+2 charge state of the peroxide created when holes self-trap in amorphous InGaZnO4 with its density lowered to 4.75 g/cm³, residing within a few Å of an O atom with states at the top of the valence band, original first shell: 2 Zn at 1.85 and 1.91 Å, 1 In at 2.08 Å | hybrid DFT (HSE06) (remark: a learned potential made the glass; not checked against measurements, and a related check on crystals missed; one site in one model; includes a lasting rearrangement of the glass) | trap depth E_c − E_t (0/2+): 2.06 eV | trap level E_t − E_v (0/2+): 0.65 eV
a-SiO2 surface at a coverage of 4.1 OH/nm², band of the torsion of OH bonded to Si (one mode per cell) at the reacting site before the step O-SiHCl2* + H2O → O-SiHCl(OH)* + HCl (earlier: SiHCl3 binds at O-H and loses Cl as HCl), simulation cell of 1.5 nm² | rev-vdW-DF2 (remark: such values missed their lab check in r2SCAN+rVV10; one small patch, and a learned potential made the glass; less sure, as it couples to atoms that were held) | harmonic frequency: 536 cm⁻¹
reaction Al(iPr-amd)(C2H5)* → Al(iPr-amd)* + C2H5* on Al/Ni-terminated NiAl(110), iPr-amd: N,N'-diisopropylacetamidinate | optB88-vdW//rev-vdW-DF2 (remark: this method puts whole depositions too far uphill) | ΔE of reaction with adsorbates at infinite separation: 0.41 eV
bare C54-TiSi2(001) slab, reaction Si(nPr)(OMe)3 → Si(nPr)(OMe)2* + OMe* (Si(nPr)(OMe)3 = trimethoxy(propyl)silane), supercell area of 1.57 nm² | r2SCAN+rVV10 (remark: this method missed its lab check on barriers; a lower, reacted state exists; includes a rearrangement of the surface; the slab has a lower form) | activation barrier relative to the adsorbed state: 0.21 eV
perovskite SrHfO3, (110) film at +2% biaxial strain, space group Pnma, pseudocubic axes a ≤ b | r2SCAN+rVV10 (remark: not checked against measurements) | unit-cell edge length a: 4.083 Å | lattice constant b: 4.083 Å | c-axis length: 4.157 Å | volume per formula unit: 69.24 Å3 | mean bridging-anion bond angle between neighbouring octahedra: 158.1 degrees | largest departure of a unit-cell angle from 90°: 2.1 degrees
uncharged aqueous species [MoO2(C9H6NO)(OH)(H2O)], distorted octahedral, singlet, ligand bound by 1 phenolic O and 1 ring N; ligand, in any protonation state: 8-hydroxyquinolinate | ωB97M-V/SMD//B3LYP-D4 with no outer waters | Wiberg bond order from Mo to the ligand's phenolic O: 0.58 | Wiberg bond order of the Mo–N(ring) bond: 0.27 | min. WBI(Mo=O): 1.67 | WBI_max(Mo=O): 1.74 | Wiberg bond order of the Mo–hydroxide bond: 0.77 | Wiberg bond index between molybdenum and the aqua ligand: 0.15
adsorbate-free α-Al2O3(0001), ordered monolayer of the thiol C12H26S (R-SH → RS* + H*, R = dodecyl, H* on a surface anion), 2.56 × 10¹⁴ molecules/cm², 1 per cell | rev-vdW-DF2 (remark: this kind of calculation missed its lab check; such changes were mostly too negative) | coating-induced work function change Δφ from the vacuum level shift under flat-band conditions: 0.99 eV
wurtzite Al0.67Sc0.33N with Lu on 2.08% of the cation sites, stress-free, one quasi-random Al31Sc16LuN48 cell | r2SCAN+rVV10 | effective coordination number of N: 3.8 | average first-shell bond length of N: 1.952 Å
gaseous Al(OEt)3, name: triethoxoaluminium | binary-encounter-Bethe (BEB) theory on Hartree-Fock orbitals with an ωB97M-V threshold (remark: not checked against measurements) | k_ion (Maxwellian electrons, k_BT = 2 eV): 3.1e-16 m³/s | k_ion (Maxwellian electrons, k_BT = 3 eV): 3e-15 m³/s | k_ion (Maxwellian electrons, k_BT = 5 eV): 2.3e-14 m³/s | k_ion (Maxwellian electrons, k_BT = 10 eV): 1.4e-13 m³/s
Ir(111)-(2×2) with 0.25 ML of O in fcc sites, F atom (bonded to C; one of 3 alike) of intact adsorbed CF3COOH, adsorbate coverage of 0.98 per nm² | RPBE ΔSCF on r2SCAN+rVV10 geometries (remark: its lab check passed, but had no case like this; at best metastable, as a reacted form is lower; a bond of the surface opens) | BE(F 1s) relative to the Fermi edge with single-line experimental calibration: 687.07 eV
a-SiOC (9 at.% C, H-free, Si42C10O64 supercell), reaction Si-O + NH3 → Si-NH2 + H-O of one molecule with one Si-O bond, one representative site, d(Si–O) = 1.66 Å, ∠Si–O–Si = 129°, attacked Si bound to 3 O + 1 C, leaving O to 2 Si | r2SCAN+rVV10 (remark: this method missed its lab check on reaction energies; the glass is a bond-switching model) | reaction energy relative to the gas-phase molecule and the pristine glass (negative = exothermic): 0.96 eV
a 4-atom Au cluster on bare GaAs(110), lowest form found, unreacted with the surface | r2SCAN+rVV10 (remark: this method missed its lab check; the flat form isn't level) | island binding energy per atom with respect to well-separated adatoms (> 0 if bound): 0.59 eV | dissociation energy for loss of one atom as an isolated adatom: 0.63 eV | ΔE per atom relative to bulk metal: 0.76 eV | cohesive energy per atom of the adsorbed cluster, including its bonding to the surface, vs. free atoms (positive = bound): 3.06 eV | E_frag (2 + 2 atoms, fragments adsorbed): 0.45 eV
gas-phase dissociative attachment (e + SnCl3(NC4H8) → NC4H8 + SnCl3⁻), ligand: pyrrolidino | r2SCAN-D4//ωB97X-D3(BJ) (remark: not checked against measurements) | reaction threshold energy from thermochemistry at 0 K: -1.83 eV
isolated neutral H–S atom pair, lowest state found, referenced to the free atoms | scalar-relativistic ωB97M-V (remark: not checked against measurements) | interatomic potential energy U(r) at r = 0.05 Å: 3331.4 eV | interatomic potential energy U(r) at r = 0.07 Å: 2141.2 eV | interatomic potential energy U(r) at r = 0.1 Å: 1286.6 eV | interatomic potential energy U(r) at r = 0.125 Å: 908.9 eV | interatomic potential energy U(r) at r = 0.15 Å: 671.8 eV | interatomic potential energy U(r) at r = 0.2 Å: 405.2 eV
gaseous SnH2(OH2)⁺, doublet, in loosely held pieces, cation of: aquadihydridotin | ωB97X-D3(BJ) | vibrational zero-point energy: 1.011 eV | lowest normal-mode frequency (harmonic): 149 cm⁻¹ | largest harmonic wavenumber: 4190 cm⁻¹
Mg-substituted polar orthorhombic ZrO2 with Mg on 3.12% of cation sites and 1.56% of the O sites vacant to compensate it, one Zr31MgO63 quasi-random supercell as a single-domain (111) film, equibiaxial strain of +1%, Voigt axes set with 1 on the long axis and 3 on the polarization vector counted from the fluorite structure | DFT (r2SCAN) (remark: not checked against measurements) | piezoelectric modulus d33,f of a laterally clamped film along the surface normal: -1.46 pm/V
beta-trisilicon tetranitride, H–C defect pair (H_i–C_Si), charge 0, spin 1/2, about Cs symmetry, nucleus: Si with 4 N at 1.72 to 1.80 Å, 2.93 Å from the atom with the most spin, mean of 2 alike | PBEsol on HSE06 geometries (remark: this charge is never the stable one; the isotropic part lacks core polarization) | ²⁹Si isotropic hyperfine coupling constant: -46.5 MHz | ²⁹Si anisotropic hyperfine parameter b (with A∥ = a + 2b): -3.09 MHz
V_O with added H near the a-Al2O3/a-SiO2 interface, at a depth of 0.6 Å in amorphous Al2O3 from interface 1 | hybrid DFT (HSE06) (remark: one site in one model; one charge is only metastable; the passivant doesn't stay bonded at the defect; includes a wider rearrangement of the stack; its depth differs with its charge; this method missed its lab check) | E(+2/+1) − E_V, with E_V of amorphous Al2O3: -1.23 eV
wurtzite ZnO with 4.17% uncompensated vacancies on the oxygen sublattice, stress: 0, cell: Zn48O46, polarization switching: homogeneous, path: via layered hexagonal | DFT (r2SCAN) (remark: the same calculation in r2SCAN+rVV10 missed its lab check; real films switch at far lower fields) | E_c,int from the path's maximum slope, forward direction: 20.2 MV/cm | ideal coercive field from the steepest point of the switching energy profile, backward: 20.1 MV/cm
MoO2(NH)Cl(ad) → MoO2NCl(ad) + H(ad) on β-Mo2N(001) (Mo/N-terminated) | harmonic transition-state theory on RPBE//rev-vdW-DF2 (remark: the program warned about an electronic state) | log10 of the forward rate coefficient in s⁻¹ at 200 °C: 0.0 | log10 of the forward rate coefficient in s⁻¹ at 300 °C: 2.3 | log10 of the forward rate coefficient in s⁻¹ at 400 °C: 4.0
adsorbate-free Ru(0001), Si atom (bonded to 3 Ru of the surface) of reacted SiI4 (split into Si (on Ru) and 4 × I (on Ru)), adsorbate coverage of 0.99 per nm² | PBEsol ΔSCF on r2SCAN+rVV10 geometries (remark: its lab check passed, but had no case like this; other products may be lower) | BE(Si 2p3/2) relative to the Fermi edge with single-line experimental calibration: 98.76 eV
diamond cubic elemental silicon, Pt–Ga defect pair (Pt_Si–Ga_Si), net magnetization 1 μB (q = 0), 0 μB (q = -1) | DD-r2SCAN (remark: the spin is unsure) | trap level E_t − E_v (−/0): 0.77 eV | trap depth E_c − E_t (−/0): 0.37 eV
copper dialuminide (CuAl2) in I4/mcm, dissolved Ni, chemical-potential range limited by precipitation of the pure elements or by vacancies forming spontaneously, without other compounds as competing phases | DFT (r2SCAN) (remark: this method missed its lab check) | Q (V_Al mechanism, equilibrium, Cu-rich, from the most stable site): 2.74 eV | equilibrium activation energy for diffusion by the Al vacancy mechanism, relative to its most stable site (Al-rich limit): 3.69 eV
adsorbed antimony cluster of 5 atoms on clean TiN(100), most stable structure that is 3D or stands on the surface | r2SCAN+rVV10 | d_min(Sb-Sb) in the cluster: 2.80 Å | min. distance to a surface nitrogen atom: 2.21 Å | Q_Bader of the cluster: -0.90 e | Hirshfeld net spin population N↑ − N↓ of the cluster: 0.0 μB | adhesion energy of the cluster to the support, without cluster relaxation energy (positive = attractive): 5.42 eV
freestanding (111)-oriented Hf0.5Zr0.5O2 thin film 5 cation layers thick, cut from the ferroelectric orthorhombic Pca2_1 phase, polar along c, Hf and Zr ordered in alternate layers, after adsorption of 2 H2O on each face of the 45 Å² cell | r2SCAN+rVV10 (remark: not checked against measurements) | film-center polar displacement along the bulk polar direction divided by the bulk polar displacement: 78 % | modulus of the in-plane polar displacement u_IP (cations relative to anions, slab centre): 0.226 Å | mid-slab polar offset of cations from anions in the direction of the positive surface: 0.069 Å
second intermediate in the aqueous cleavage of the Si-N bond of Si(OH)2-NH in the ring Si(OH)2NH(SiH2NH)3 (a cluster model of silicon nitride) by HF2⁻, 3 further explicit waters, etchant at 1 mol/L, associative path; at this point: adduct | B3LYP-D4/C-PCM | r(Si–N_leaving): 1.717 Å | d(Si–F) of the new bond: 1.739 Å | angle of the new bond relative to the bond to the leaving group: 92 degrees
gas-phase dissociation Mo(CO)2(PMe3) → Mo(CO)2 + PMe3 | ωB97M-V//ωB97X-D3(BJ) (remark: not checked against measurements; a ground state's spin is unsure) | bond dissociation energy (BDE) at 0 K: 2.29 eV
C6H6(a) + O(a) → cyclo[CCHCHCHCHCH](a) + OH(a) step on the Rh(211) slab | r2SCAN+rVV10//rev-vdW-DF2 (remark: the same calculation in rev-vdW-DF2 missed its lab check; the slab's lower magnetic state isn't used) | E_TS − E_IS, with the reactants adsorbed separately as the initial state: 1.31 eV
Mo(110) under a methylated silica monolayer that faces it with 4 methyl groups per Si8O12 cell, low-k model surface | RPBE+D4 (remark: not checked against measurements; an idealized interface; its dispersion energy is unsure) | adhesion energy: 0.22 J/m²
reactant complex of the gas-phase ligand exchange Co(acac)2 + BH3 → CoH(acac) + BH2OC(CH3)(CHC(CH3)(O)), quartet; acac: acetylacetonate | ωB97X-D3(BJ) | interatomic distance R(Co-O) for the bond cleaved during the reaction: 1.99 Å | Mayer bond order for the cobalt–oxygen bond that undergoes cleavage in the reaction: 0.76 | interatomic distance R(B-H) for the bond cleaved during the reaction: 1.23 Å | Mayer bond order for the boron–hydrogen bond that undergoes cleavage in the reaction: 0.89 | separation of the cobalt and hydrogen atoms between which the reaction forms a bond: 2.35 Å | MBO of the Co–H bond that forms in the reaction: 0.09
layered hexagonal (held flat) GaN with Sc on 16.7% of the cation sites, clamped to the wurtzite phase's (0001) plane at +1% biaxial strain, one quasi-random Ga40Sc8N48 cell | HSE06 on r2SCAN+rVV10 geometries (remark: not checked against measurements) | VBM relative to the wurtzite film's VBM (anion-aligned): 0.61 eV | bottom of the conduction band relative to that in the wurtzite film after aligning at the anion sites: 0.30 eV
cyclo[CH(SiI)CHCHCHCH] adsorbed on Sc/Si-terminated ScSi(010) (axes c < a < b) | rev-vdW-DF2 (remark: this method missed its lab check; some starts fell apart, so it may be short-lived) | E_f (vs. HI(g), SiH4(g), CH4(g), H2(g)): 3.72 eV